Relaxed structures from a DFT study of Hf on La's site next to interstitial H in La2O3 (P-3m1)

They can include metastable forms, forms that only their symmetry keeps from distorting, and reference structures, such as a clean host or a free molecule. Many lattices were held, and may come from another functional. Learned potentials proposed many of the starting structures, and made any amorphous part.

A supercell with the defect (1 H, 1 Hf, 27 La and 42 O atoms, charge +2), relaxed in r2SCAN:
71
Lattice="9.8381 -3.408 0 1.9676 -10.224 -6.127 -1.9676 10.224 -6.127" pbc="T T T"
La 7.876 -4.479 -10.788
La 1.987 -1.057 -10.751
La 5.878 -1.11 -10.763
Hf -0.018 1.988 -10.442
O 9.842 -5.603 -10.176
O 3.891 -2.256 -10.1
O 7.957 -2.151 -10.062
O 5.937 1.143 -10.052
O 1.861 1.285 -10.059
O 8.057 2.113 -8.465
O 5.869 -7.934 -8.363
O 7.887 -4.482 -8.367
O -0.012 2.248 -8.389
O 9.841 -7.892 -8.312
O 3.942 -4.558 -8.291
O 5.891 -1.169 -8.284
O 1.959 -1.082 -8.338
O 3.97 2.26 -8.271
La 7.845 -9.087 -7.673
La 5.967 -5.665 -7.71
La 9.833 -5.626 -7.665
La 1.921 -5.638 -7.643
La 3.906 -2.259 -7.646
La 7.845 -2.252 -7.57
La 5.96 1.111 -7.64
La 2.014 1.151 -7.573
La 3.967 4.548 -7.631
La 0.051 4.482 -7.456
O 9.512 -10.178 -6.259
O 4.241 -6.83 -6.258
O 7.93 -0.029 -6.18
O 6.019 3.331 -6.235
O 1.941 3.375 -6.163
O -0.008 6.714 -6.181
O 7.865 -6.832 -6.124
O 1.974 -3.41 -6.117
O 5.878 -3.44 -6.067
O 9.813 -3.428 -6.118
O 3.893 -0.021 -6.142
O 3.925 6.861 -6.112
O 5.857 -10.166 -6.043
O 1.975 -9.719 -5.812
H 3.458 -6.753 -5.661
La 9.869 -8.06 -4.732
O 2.154 -6.274 -4.722
La 5.985 -7.945 -4.578
La 4.013 -4.48 -4.629
La 7.901 -4.542 -4.567
La 1.928 -1.158 -4.606
La 5.872 -1.144 -4.601
La 3.931 2.245 -4.633
La -0.015 2.263 -4.553
La 7.868 2.31 -4.607
La 1.973 5.696 -4.584
O 9.826 -5.783 -3.974
O 1.957 1.109 -3.964
O 5.911 1.132 -4.007
O -0.005 4.557 -3.97
O 3.988 4.557 -4.044
O 5.934 -5.657 -3.904
O 3.888 -2.287 -3.942
O 7.853 -2.26 -3.93
O 3.872 -4.6 -2.242
O 5.818 -1.158 -2.208
O 7.947 -4.522 -2.06
O 1.902 -1.144 -2.087
O 0.004 2.321 -2.148
La 9.849 -5.871 -1.585
La 3.897 -2.313 -1.507
La 7.834 -2.179 -1.472
La 1.966 1.144 -1.524

A supercell with the defect (1 H, 1 Hf, 27 La and 42 O atoms, charge +2), relaxed in HSE06:
71
Lattice="9.8381 -3.408 0 1.9676 -10.224 -6.127 -1.9676 10.224 -6.127" pbc="T T T"
O 0.016 0.511 -11.92
La 7.876 -4.464 -10.767
La 5.873 -1.105 -10.757
La 1.987 -1.046 -10.733
Hf -0.01 1.988 -10.436
O 9.838 -5.599 -10.17
O 3.886 -2.259 -10.095
O 7.96 -2.143 -10.057
O 5.931 1.144 -10.046
O 1.864 1.283 -10.043
O 8.066 2.106 -8.485
O 5.863 -7.941 -8.371
O 7.88 -4.478 -8.361
O -0.009 2.252 -8.388
O 9.837 -7.888 -8.317
O 3.947 -4.559 -8.292
O 5.888 -1.17 -8.279
O 1.957 -1.081 -8.333
O 3.972 2.263 -8.268
La 7.845 -9.086 -7.682
La 5.967 -5.676 -7.72
La 1.919 -5.621 -7.659
La 9.83 -5.621 -7.672
La 3.903 -2.256 -7.652
La 5.967 1.116 -7.651
La 7.85 -2.24 -7.578
La 2.015 1.157 -7.575
La 3.974 4.546 -7.647
La 0.052 4.487 -7.447
O 9.469 -10.164 -6.256
O 4.269 -6.839 -6.255
O 6.056 3.309 -6.263
O 7.945 -0.032 -6.19
O 1.932 3.366 -6.162
O -0.01 6.694 -6.198
O 7.858 -6.847 -6.131
O 1.97 -3.416 -6.129
O 9.802 -3.431 -6.114
O 3.873 -0.023 -6.13
O 3.936 6.87 -6.101
O 5.838 -10.161 -6.025
O 5.864 -3.437 -6.043
H 3.474 -6.75 -5.683
O 2.163 -6.29 -4.755
La 9.856 -8.063 -4.738
La 5.986 -7.946 -4.572
La 4.022 -4.48 -4.625
La 7.899 -4.532 -4.56
La 1.922 -1.158 -4.601
La 5.861 -1.149 -4.59
La 3.92 2.233 -4.622
La 7.863 2.317 -4.603
La 1.979 5.698 -4.572
La -0.02 2.268 -4.538
O 9.819 -5.783 -3.983
O 1.944 1.108 -3.956
O 5.909 1.131 -4.012
O -0.004 4.564 -3.968
O 3.993 4.551 -4.048
O 5.941 -5.657 -3.901
O 3.878 -2.291 -3.94
O 7.848 -2.253 -3.922
O 3.881 -4.602 -2.243
O 5.807 -1.161 -2.212
O 7.948 -4.518 -2.064
O 1.899 -1.145 -2.089
O -0.004 2.329 -2.138
La 9.847 -5.885 -1.606
La 3.886 -2.32 -1.52
La 7.822 -2.174 -1.479
La 1.961 1.143 -1.528

A supercell with the defect (1 H, 1 Hf, 27 La and 42 O atoms, charge +2), relaxed in PBEsol:
71
Lattice="9.8381 -3.408 0 1.9676 -10.224 -6.127 -1.9676 10.224 -6.127" pbc="T T T"
O 0.009 0.49 -11.911
La 7.88 -4.46 -10.76
La 5.871 -1.107 -10.755
La 1.985 -1.041 -10.734
Hf -0.013 1.988 -10.443
O 9.84 -5.604 -10.156
O 3.883 -2.26 -10.091
O 7.953 -2.149 -10.044
O 5.936 1.142 -10.04
O 1.867 1.283 -10.042
O 8.065 2.11 -8.49
O 5.867 -7.945 -8.375
O 7.882 -4.479 -8.354
O -0.009 2.263 -8.391
O 9.837 -7.895 -8.317
O 3.953 -4.556 -8.299
O 5.886 -1.168 -8.272
O 1.957 -1.074 -8.34
O 3.975 2.26 -8.268
La 7.846 -9.092 -7.683
La 5.965 -5.681 -7.718
La 1.927 -5.619 -7.656
La 9.839 -5.625 -7.67
La 3.896 -2.254 -7.651
La 5.976 1.12 -7.651
La 7.856 -2.236 -7.576
La 2.012 1.162 -7.575
La 3.977 4.542 -7.644
La 0.051 4.491 -7.432
O 9.452 -10.187 -6.255
O 4.275 -6.836 -6.263
O 6.068 3.308 -6.273
O 1.964 -3.397 -6.154
O 7.953 -0.027 -6.197
O 1.933 3.364 -6.163
O -0.014 6.693 -6.207
O 7.867 -6.868 -6.118
O 9.807 -3.418 -6.111
O 3.854 -0.027 -6.115
O 3.943 6.873 -6.094
O 5.839 -10.156 -6.016
O 5.859 -3.442 -6.025
H 3.452 -6.739 -5.682
O 2.168 -6.289 -4.803
La 9.843 -8.052 -4.743
La 5.986 -7.949 -4.575
La 4.031 -4.484 -4.626
La 7.897 -4.528 -4.56
La 1.926 -1.151 -4.604
La 5.855 -1.154 -4.594
La 3.919 2.23 -4.624
La 7.864 2.317 -4.601
La 1.986 5.699 -4.573
La -0.02 2.268 -4.537
O 9.819 -5.781 -3.984
O 5.909 1.128 -4.014
O 3.994 4.548 -4.041
O 0 4.567 -3.966
O 5.943 -5.661 -3.897
O 3.876 -2.295 -3.937
O 7.845 -2.249 -3.92
O 1.945 1.114 -3.946
O 3.888 -4.604 -2.241
O 5.803 -1.165 -2.219
O 7.942 -4.519 -2.08
O 1.905 -1.143 -2.099
O -0.006 2.327 -2.137
La 9.848 -5.883 -1.607
La 3.883 -2.325 -1.522
La 7.815 -2.176 -1.479
La 1.964 1.147 -1.528

A supercell with the defect (1 H, 1 Hf, 27 La and 42 O atoms, charge +2), relaxed in RPBE:
71
Lattice="9.8381 -3.408 0 1.9676 -10.224 -6.127 -1.9676 10.224 -6.127" pbc="T T T"
La 7.876 -4.482 -10.79
La 1.987 -1.058 -10.753
La 5.874 -1.109 -10.765
Hf -0.022 1.99 -10.452
O 9.842 -5.604 -10.178
O 3.89 -2.259 -10.1
O 7.944 -2.157 -10.064
O 5.94 1.143 -10.054
O 1.868 1.281 -10.06
O 8.062 2.114 -8.468
O 5.874 -7.939 -8.362
O 7.886 -4.484 -8.363
O -0.014 2.249 -8.385
O 9.841 -7.892 -8.31
O 3.945 -4.558 -8.288
O 5.888 -1.167 -8.28
O 1.959 -1.083 -8.335
O 3.973 2.261 -8.269
La 7.849 -9.089 -7.67
La 5.97 -5.669 -7.71
La 9.832 -5.625 -7.662
La 1.923 -5.635 -7.648
La 3.905 -2.258 -7.644
La 7.843 -2.252 -7.568
La 5.964 1.113 -7.639
La 2.014 1.152 -7.573
La 3.966 4.549 -7.632
La 0.052 4.484 -7.457
O 9.518 -10.187 -6.256
O 4.243 -6.842 -6.257
O 7.93 -0.029 -6.181
O 6.028 3.327 -6.237
O 1.942 3.375 -6.167
O -0.006 6.714 -6.183
O 7.864 -6.831 -6.126
O 1.973 -3.406 -6.118
O 5.878 -3.438 -6.064
O 9.811 -3.43 -6.116
O 3.891 -0.02 -6.138
O 3.921 6.856 -6.112
O 5.856 -10.169 -6.04
O 1.973 -9.736 -5.824
H 3.455 -6.742 -5.657
La 9.872 -8.056 -4.731
O 2.156 -6.255 -4.716
La 5.988 -7.945 -4.579
La 4.015 -4.474 -4.628
La 7.9 -4.541 -4.569
La 1.926 -1.157 -4.609
La 5.871 -1.144 -4.601
La 3.932 2.24 -4.633
La -0.015 2.263 -4.554
La 7.869 2.311 -4.609
La 1.978 5.696 -4.584
O 9.825 -5.781 -3.975
O 1.955 1.109 -3.965
O 5.914 1.131 -4.008
O -0.003 4.557 -3.971
O 3.99 4.551 -4.047
O 5.935 -5.657 -3.906
O 3.886 -2.282 -3.943
O 7.853 -2.26 -3.931
O 3.872 -4.599 -2.243
O 5.816 -1.159 -2.205
O 7.947 -4.521 -2.057
O 1.9 -1.143 -2.083
O 0.004 2.323 -2.144
La 9.848 -5.869 -1.582
La 3.895 -2.315 -1.505
La 7.834 -2.181 -1.471
La 1.967 1.141 -1.524
